{"compound": "TiN(001)/m-ZrO2(010)/TiN(001) stack with an interstitial O", "system": "4.1 Å inside the electrode from interface 1, 9.2×10¹³ per cm²", "method": "DFT-PBEsol", "remark": "one site in one model; the defect moves or rebonds away from this site; only metastable here; the oxide holds a little charge at the Fermi level; only its sign was checked against measurements", "shift in electron barrier height (positive if the EWF increases) [eV]": 0.02}
{"compound": "Al_Ti in the Ti3AlC(001)–m-HfO2(001)–Ti3AlC(001) capacitor stack", "system": "in the electrode's outer plane at interface 1, at a site bonded to 4 Al + 1 C + 1 O, 7.5×10¹³ per cm²", "method": "DFT-HSE06", "remark": "one site in one model; run without spin; only its sign was checked against measurements", "shift in electron barrier height (positive if the EWF increases) [eV]": 0.13}
{"compound": "interstitial N in a stack of amorphous HfO2 between TiN(001) electrodes", "system": "2.2 Å from the electrode's outer plane at interface 1, 8.6×10¹³ per cm²", "method": "DFT-PBEsol", "remark": "one site in one model; the defect moves or rebonds away from this site; includes a wider rearrangement of the stack; only its sign was checked against measurements", "shift in electron barrier height (positive if the EWF increases) [eV]": 0.61}
{"compound": "N on O's site in a stack of amorphous SiO2 between TiN(001) electrodes with 1.7 more O per nm²", "system": "1.9 Å from the electrode's outer plane at interface 1, at a site bonded to 2 Si + 1 Ti, 8.6×10¹³ per cm²", "method": "DFT-r2SCAN", "remark": "one site in one model; only its sign was checked against measurements", "shift in electron barrier height (positive if the EWF increases) [eV]": 0.22}
{"compound": "interstitial F atom in a stack of orthorhombic Hf0.5Zr0.5O2 sandwiched between W(001) electrodes", "system": "1.9 Å from the electrode's outer plane at interface 1, 7.5×10¹³ per cm²", "method": "LAK", "remark": "one site in one model; only its sign was checked against measurements", "shift in electron barrier height (positive if the EWF increases) [eV]": -0.04}
{"compound": "O substituting for N in a stack of amorphous Al2O3 sandwiched between TiN(001) electrodes", "system": "4.2 Å inside the electrode from interface 1, at a site bonded to 6 Ti, 8.6×10¹³ per cm²", "method": "LAK", "remark": "one site in one model; only its sign was checked against measurements", "shift in electron barrier height (positive if the EWF increases) [eV]": 0.03}
{"compound": "Cl on O's site in a stack of amorphous HfO2 between TaN(001) electrodes", "system": "2.0 Å from the electrode's outer plane at interface 1, at a site bonded to 3 Hf + 1 Ta, 8.0×10¹³ per cm²", "method": "DFT-HSE06", "remark": "one site in one model; only its sign was checked against measurements", "shift in electron barrier height (positive if the EWF increases) [eV]": -0.27}
{"compound": "interstitial F in a stack of orthorhombic Hf0.5Zr0.5O2 between TiN(111) electrodes with 5.6 more O per nm²", "system": "2.1 Å from the electrode's outer plane at interface 2, 6.3×10¹³ per cm²", "method": "DFT-r2SCAN", "remark": "one site in one model; the oxide holds a little charge at the Fermi level; only its sign was checked against measurements", "shift in electron barrier height (positive if the EWF increases) [eV]": 0.13}
{"compound": "O interstitial in a TiN(001)/amorphous Ta2O5/TiN(001) stack", "system": "1.9 Å from the electrode's outer plane at interface 2, 8.6×10¹³ per cm²", "method": "DFT-r2SCAN", "remark": "one site in one model; the oxide holds a little charge at the Fermi level; only its sign was checked against measurements", "shift in electron barrier height (positive if the EWF increases) [eV]": 0.05}
{"compound": "V_O in Pt(111)/a-HfO2/Pt(111)", "system": "2.1 Å from the electrode's outer plane at interface 1, at a site bonded to 2 Hf + 1 Pt, 9.9×10¹³ per cm²", "method": "DFT-PBEsol", "remark": "one site in one model; includes a wider rearrangement of the stack; only its sign was checked against measurements", "shift in electron barrier height (positive if the EWF increases) [eV]": -0.25}
{"compound": "interstitial hydrogen in a stack of amorphous Al2O3 sandwiched between Ru(0001) electrodes", "system": "3.1 Å inside the electrode from interface 1, 10.5×10¹³ per cm²", "method": "DFT-HSE06", "remark": "one site in one model; run without spin; only its sign was checked against measurements", "shift in electron barrier height (positive if the EWF increases) [eV]": 0.01}
{"compound": "an O vacancy in a stack of monoclinic HfO2(010) between Mo(110) electrodes with 5.6 more O per nm²", "system": "1.9 Å from the electrode's outer plane at interface 1, at a site bonded to 2 Hf + 1 Mo, 9.4×10¹³ per cm²", "method": "LAK", "remark": "one site in one model; only its sign was checked against measurements", "shift in electron barrier height (positive if the EWF increases) [eV]": -0.06}
{"compound": "interstitial O in a stack of a-SiO2 between Mo(110) electrodes, O-enriched by 1.8 per nm²", "system": "1.4 Å from the electrode's outer plane at interface 2, 8.9×10¹³ per cm²", "method": "LAK", "remark": "one site in one model; includes a wider rearrangement of the stack; only its sign was checked against measurements", "shift in electron barrier height (positive if the EWF increases) [eV]": 0.01}
{"compound": "interstitial N in a stack of monoclinic HfO2(010) between W(110) electrodes with 5.6 more O per nm²", "system": "1.7 Å from the electrode's outer plane at interface 1, 9.4×10¹³ per cm²", "method": "DFT-r2SCAN", "remark": "one site in one model; the defect moves or rebonds away from this site; only its sign was checked against measurements", "shift in electron barrier height (positive if the EWF increases) [eV]": 0.10}
{"compound": "Al_Hf in the TaC(001)–m-HfO2(001)–TaC(001) capacitor stack", "system": "2.2 Å from the electrode's outer plane at interface 1, at a site bonded to 1 C + 5 O, 7.5×10¹³ per cm²", "method": "DFT-PBEsol", "remark": "one site in one model; only its sign was checked against measurements", "shift in electron barrier height (positive if the EWF increases) [eV]": 0.12}
{"compound": "Si on Al's site in a stack of amorphous Al2O3 between TaN(001) electrodes with 4.8 more O per nm²", "system": "2.9 Å from the electrode's outer plane at interface 1, at a site bonded to 4 O, 8.0×10¹³ per cm²", "method": "DFT-PBEsol", "remark": "one site in one model; includes a wider rearrangement of the stack; only its sign was checked against measurements", "shift in electron barrier height (positive if the EWF increases) [eV]": -0.31}
{"compound": "Al site occupied by Nb in a stack of amorphous Al2O3 between two Mo(110) contacts with an extra 6.2 O per nm²", "system": "2.1 Å from the electrode's outer plane at interface 1, at a site bonded to 5 O, 8.9×10¹³ per cm²", "method": "DFT-HSE06", "remark": "one site in one model; only its sign was checked against measurements", "shift in electron barrier height (positive if the EWF increases) [eV]": 0.08}
{"compound": "interstitial oxygen in a stack of amorphous Al2O3 sandwiched between W(110) electrodes", "system": "1.5 Å from the electrode's outer plane at interface 2, 8.8×10¹³ per cm²", "method": "DFT-r2SCAN", "remark": "one site in one model; only its sign was checked against measurements", "shift in electron barrier height (positive if the EWF increases) [eV]": 0.18}
{"compound": "N on O's site in a stack of amorphous HfO2 and amorphous SiO2 between TiN(001) electrodes with 1.7 more O per nm²", "system": "2.0 Å from the electrode's outer plane at interface 1 (with the amorphous HfO2), at a site bonded to 2 Hf + 1 Ti, 8.6×10¹³ per cm²", "method": "DFT-HSE06", "remark": "one site in one model; only its sign was checked against measurements", "shift in electron barrier height (positive if the EWF increases) [eV]": 0.05}
{"compound": "interstitial O in a stack of a-SiO2 between W(110) electrodes, O-enriched by 1.8 per nm²", "system": "3.6 Å inside the electrode from interface 1, 8.8×10¹³ per cm²", "method": "LAK", "remark": "one site in one model; only its sign was checked against measurements", "shift in electron barrier height (positive if the EWF increases) [eV]": 0.04}
{"compound": "N_O point defect in a-SiO2 sandwiched by Pt(111) contacts", "system": "1.3 Å from the electrode's outer plane at interface 1, at a site bonded to 2 Pt + 1 Si, 9.9×10¹³ per cm²", "method": "DFT-r2SCAN", "remark": "one site in one model; only its sign was checked against measurements", "shift in electron barrier height (positive if the EWF increases) [eV]": -0.14}
{"compound": "interstitial O in a stack of amorphous SiO2 between Ru(0001) electrodes with 1.1 more O per nm²", "system": "1.2 Å from the electrode's outer plane at interface 1, 10.5×10¹³ per cm²", "method": "LAK", "remark": "one site in one model; only metastable here; only its sign was checked against measurements", "shift in electron barrier height (positive if the EWF increases) [eV]": 0.04}